First-principles data

Q: What does r2SCAN with HSE06 band edges give for boron substituting for zinc in ZnInGaO4 (R3m, rhombohedral) (with the pure elements as reservoirs) (remark: not checked against measurements)?
A: The defect formation enthalpy with the Fermi energy at midgap is -1.72 eV and the most stable charge state with the Fermi level at midgap is 1 e.

Q: What does LAK on r2SCAN geometries give for In2O3 (Ia-3) with H on 4.17% of the O sites (1.9×10²¹ cm⁻³) (periodic array of neutral dopants, at the undoped r2SCAN lattice, no spin-orbit coupling) (remark: not checked against measurements)?
A: The EF − E_CBM of the pure host at equal electron concentration with a homogeneous compensating background charge is 1.660 eV.

Task: estimate the PBE0-D3(BJ)//ωB97X-D3(BJ) result for electron-impact production of Cl⁺ from gaseous CrCl with neutral Cr and 2 free electrons in the final state (remark: not checked against measurements).
Answer: thermochemical reaction threshold ΔE(0 K) 16.74 eV

Task: estimate the RPBE on r2SCAN+rVV10 geometries result for Sr adatom on freestanding O-doped divacancy graphene with 4 O atoms substituted at the vacancy edge (remark: the same calculation in r2SCAN+rVV10 missed its lab check; the highest hop lies on one face, not in the crossing).
Answer: saddle-point energy for passing through, measured from the free-atom limit 0.15 eV and ΔETS for passing through the sheet (ref. adatom on pristine sheet) 0.51 eV

Task: estimate the transition-state theory on rev-vdW-DF2//r2SCAN+rVV10 result for tetrakis(dimethylamido)hafnium adsorbed on a full inhibitor layer of trimethoxy(propyl)silane (bound by Si(nPr)(OMe)3 → SiC6H15O3* + ½ H2; 1.9 per nm²) on clean (0001) facet of Ru (1.57 nm² cell, gas at 10 Pa) (remark: not checked against measurements; with estimated vibrations).
Answer: log10(θ) at adsorption-desorption equilibrium for the intact molecule, 250 °C, reactions ignored -9.9

Q: What does r2SCAN+rVV10 give for a shorted capacitor of wurtzite Al0.67Sc0.33N (0001) between W-ended WN(0001) electrodes (8 cation planes thick, ordered alloy with zigzag chains of the rarer cation, NiAs-type WN strained to fit the film, abrupt single-domain model, at the interface that the polarization points away from) (remark: not checked against measurements)?
A: The areal number density of film N to electrode W contacts is 25.3 per nm², the minimum distance between N in the film and W in the electrode is 2.26 Å, the average N–W contact length (N in the film, W in the electrode) is 2.33 Å, the areal number density of film Al to electrode W contacts is 14.5 per nm², the minimum distance between Al in the film and W in the electrode is 2.64 Å and the average Al–W contact length (Al in the film, W in the electrode) is 2.86 Å.

Q: What does hybrid DFT (HSE06) give for O on Sb's site in free-standing monolayer antimonene (buckled honeycomb) (remark: a charge is only barely stable; such values missed their lab check)?
A: The (+1/0) defect level above the top of the valence band is 0.01 eV, the (+1/0) defect level below the bottom of the conduction band is 1.79 eV and the absolute (+1/0) transition level (vacuum level = 0) is -5.23 eV.

Task: estimate the r2SCAN-D4//ωB97X-D3(BJ) result for the gas-phase ion-pair formation e⁻ + Ti(MeCp)I3 → TiI3⁻ + MeCp⁺ + e⁻ (remark: not checked against measurements; the double hybrid and the other functionals disagree; a ground state's spin is unsure).
Answer: thermochemical reaction threshold ΔE(0 K) 8.79 eV

Q: What does transition-state theory on rev-vdW-DF2//r2SCAN+rVV10 give for the reaction MoF6 → MoF5* + F* on clean (111) facet of Cu (0.88 nm² cell, gas at 10 Pa) (remark: this method missed its lab check on sticking probabilities)?
A: The Arrhenius activation energy for reaction from the adsorbed state (250 °C) is 1.18 eV, the base-10 logarithm of the unimolecular rate constant from the adsorbed state in s⁻¹ at 250 °C is 0.6, the lg(k_rev/s⁻¹), T = 250 °C is 10.8 and the lg(rf / s⁻¹) per site, reverse reaction excluded, T = 250 °C is -3.6.

Task: estimate the DFT (r2SCAN) result for V_O near the SiO2/GaN(1-100) interface (5.4 Å into the amorphous SiO2 from interface 2, at a site bonded to 2 Si, Fermi level at the VBM of GaN, against O2 molecules) (remark: one site in one model; not checked against measurements).
Answer: E^f (q = +2) 5.34 eV, E^f (q = +1) 5.77 eV and E^f (q = 0) 5.56 eV

Q: What does DFT (r2SCAN) give for polar orthorhombic (Pca21) ZrO2 with Ti on 6.25% of the cation sites ((001) film at +1% biaxial strain, one quasi-random Zr30Ti2O64 cell, single domain, axis 1 the long one and 3 along the polarization as counted from fluorite) (remark: not checked against measurements)?
A: The piezoelectric constant e33 is -1.95 C m⁻², the piezoelectric constant e31 is -3.29 C m⁻², the piezoelectric constant e32 is -2.30 C m⁻², the piezoelectric constant e15 is -0.59 C m⁻² and the piezoelectric constant e24 is 0.69 C m⁻².

Q: What does transition-state theory on r2SCAN+rVV10 give for the reaction [C7H18NO2Si]* + Ru(tmm)(CO)3 → [C7H18NO2Si]Ru(tmm)(CO)2* + CO (Ru(tmm)(CO)3 = tricarbonyl(trimethylenemethane)ruthenium) at a full inhibitor layer of (3-aminopropyl)triethoxysilane (bound by APTES + H* → SiC7H18NO2* + C2H6O; 1.4 per nm²), less one molecule per cell, on amorphous SiO2 with 4.1 OH per nm² (1.45 nm² cell, gas at 10 Pa) (remark: not checked against measurements; an unconfirmed saddle; one patch of a glass that a learned potential made; the slab has a lower form; with estimated vibrations)?
A: The lg(A/s⁻¹) for the forward reaction of the adsorbed reactant, T = 250 °C is 11.9 and the base-10 logarithm of the unimolecular rate constant from the adsorbed state in s⁻¹ at 250 °C is -10.0.

Task: estimate the DFT (r2SCAN) result for tetragonal P42/nmc ZrO2 with La substituting 12.5% of the cation sites and charge-compensating vacancies on 3.12% of the O sites (clamped to the polar phase's (111) plane at +2% biaxial strain, in its own lowest orientation, one quasi-random Zr28La4O62 cell) (remark: not checked against measurements; the tetragonal cell is distorted, and is tetragonal only on average).
Answer: ε∞ (mean) 4.88

Task: estimate the DFT-LDA result for a 5-layer MoS2 slab with the stacking sequence AbA-BcB-AbA-CaC-AbA (sites lettered from the bottom, anions in capitals) (remark: not checked against measurements).
Answer: perpendicular separation of neighbouring atomic planes across the gap between layers 1 and 2 from the bottom 2.889 Å, perpendicular separation of neighbouring atomic planes across the gap between layers 2 and 3 from the bottom 2.898 Å, perpendicular separation of neighbouring atomic planes across the gap between layers 3 and 4 from the bottom 2.900 Å and perpendicular separation of neighbouring atomic planes across the gap between layers 4 and 5 from the bottom 2.891 Å

Task: estimate the r2SCAN + T-matrix and Boltzmann transport result for boron substituting for nitrogen in α-GaN (charge +4, B relaxed off the site, like an interstitial beside a vacancy, no free-carrier scattering, 1e20 defects/cm³, averaged over directions) (remark: this method missed its lab check on dopants that give free carriers; the defect's scattering is probably a little low; rough, as a distortion around the defect is nearly unstable).
Answer: lattice thermal conductivity at 300 K with a boundary scattering length of 20 nm 11.7 W/(m·K), lattice thermal conductivity at 300 K with a boundary scattering length of 100 nm 18.9 W/(m·K) and lattice thermal conductivity at 300 K with a boundary scattering length of 1000 nm 27.1 W/(m·K)

Q: What does r2SCAN-D4//ωB97X-D3(BJ) give for the gas-phase dissociative electron attachment e⁻ + Zr(MeCp)2 → Zr(MeCp)⁻ + MeCp (remark: not checked against measurements)?
A: The thermochemical reaction threshold ΔE(0 K) is 3.86 eV.

Q: What does DFT (r2SCAN) give for the complex formed by a hydrogen interstitial and platinum at a substitutional site in diamond cubic Si (net spin 1 μB at charge 0 and 0 μB at charge -1) (remark: the spin is unsure; such values missed their lab check)?
A: The Franck–Condon relaxation energy in charge state 0 after a vertical transition from charge state -1 is 0.12 eV, the Huang–Rhys S of the final charge state 0 after a vertical transition at the geometry of charge state -1 is 11, the accepting-mode phonon energy ħΩ for charge state 0, along the 0/-1 configuration coordinate is 11 meV, the Franck–Condon relaxation energy in charge state -1 after a vertical transition from charge state 0 is 0.12 eV, the Huang–Rhys S of the final charge state -1 after a vertical transition at the geometry of charge state 0 is 7.9 and the accepting-mode phonon energy ħΩ for charge state -1, along the 0/-1 configuration coordinate is 15 meV.

Q: What does hybrid DFT (HSE06) give for a nitrogen interstitial in zinc blende GaAs (remark: a lower state may be missing; this method missed its lab check on levels)?
A: The no-phonon line energy for electron trapping by the defect in charge state 0 is 0.53 eV, the lattice relaxation energy for electron capture by the 0 charge state is 0.50 eV, the mean energy of the phonons coupled to electron capture by a center of charge 0 is 32 meV, the lower-bound Huang-Rhys factor for capture of an electron by the defect with charge 0 is 15.4 and the classical electron capture barrier for charge state 0 is 0.00 eV.

Task: estimate the RPBE//rev-vdW-DF2 result for the reaction Ir(acac)(CO)2(g) → Ir(s) + 3/2 C2H2(g) + 4 CO(g) + 2 H2(g) (acac: acetylacetonate) (remark: this method missed its lab check, putting depositions too far uphill).
Answer: ΔEel for the reaction 7.30 eV, reaction free energy ΔG(T = 200 °C, pi = 1 bar for each gas) 1.96 eV, reaction free energy ΔG(T = 300 °C, pi = 1 bar for each gas) 1.02 eV and reaction free energy ΔG(T = 400 °C, pi = 1 bar for each gas) 0.08 eV

Task: estimate the r2SCAN+rVV10 result for a Si dangling bond backed by two C and one N near the nitrided SiO$_{2}$/4H-SiC(11$\bar{2}$0) interface (0.6 Å into the 4H-SiC from interface 1, total charge 0, reaction: Si• + H2O → Si-OH + H) (remark: one path at one site in one model; an end point may not be fully relaxed; more than one step, with one saddle converged; not checked against measurements).
Answer: ΔE‡ (forward) 0.84 eV

Q: What does DFT (r2SCAN) give for h-HfRuP (remark: not checked against measurements; the lattice has imaginary phonons at 295 K in one or more functionals)?
A: The total Fermi surface area, summed over both spins is 19.2 Å⁻², the ⟨vF⟩ is 2.99 ×10⁵ m/s and the N(EF) is 0.749 states/(eV atom).

Q: What does scalar-relativistic CCSD(T) give for a neutral Ne atom interacting with a neutral V atom in vacuum (lowest electronic state found, relative to the separate atoms) (remark: not checked against measurements)?
A: The interaction energy at a separation of 0.4 Å is 1002.1 eV, the interaction energy at a separation of 0.45 Å is 713.4 eV, the interaction energy at a separation of 0.5 Å is 511.9 eV, the interaction energy at a separation of 0.6 Å is 278.6 eV, the interaction energy at a separation of 0.7 Å is 164.6 eV and the interaction energy at a separation of 0.8 Å is 104.3 eV.

Q: What does ωB97M-V//ωB97X-D3(BJ) give for electron-impact cracking of RuOI2 gas to RuOI⁺ + I + 2e⁻ (remark: not checked against measurements; a ground state's spin is unsure; spin-contaminated)?
A: The thermochemical reaction threshold ΔE(0 K) is 11.17 eV.

Task: estimate the ωB97M-V/SMD//B3LYP-D4 result for Si–O bond cleavage in Si(OH)F2-OSi(OH)3 (a cluster model of SiO2) by HF2⁻ in aqueous solution (3 further explicit waters, etchant at 1 mol/L, associative path) (remark: this method missed its lab check).
Answer: in vacuo electronic energy contribution to the free energy of activation at 25 °C 80.8 kJ/mol, continuum solvation contribution to the Gibbs energy of activation at 25 °C -37.0 kJ/mol, ΔZPE‡ at 25 °C -1.3 kJ/mol, ΔH‡_thermal (25 °C, excl. ZPE) -2.2 kJ/mol and entropy correction (-TΔS) to the Gibbs activation energy at 25 °C 5.3 kJ/mol